Computed values

According to PBE+D3(BJ), trigonal ZrSe2 (P-3m1) (uniaxial ε_[11-20] = -4.5%, ε_⊥ = 0) has an average nearest-neighbor distance of 2.658 Å, a shortest Zr–neighbor distance in the first coordination shell of 2.658 Å and a longest Zr bond length in the first coordination shell of 2.682 Å.
At the SevenNet-l3i5+D3(BJ) (machine-learned potential) level, monoclinic W3MoSe6Te2 (Pm) (under biaxial strain of -1.6% in the (001) plane) shows a strain-induced change in total energy of 6.319 meV per atom and a mean in-plane stress (negative in compression) of -3.039 GPa.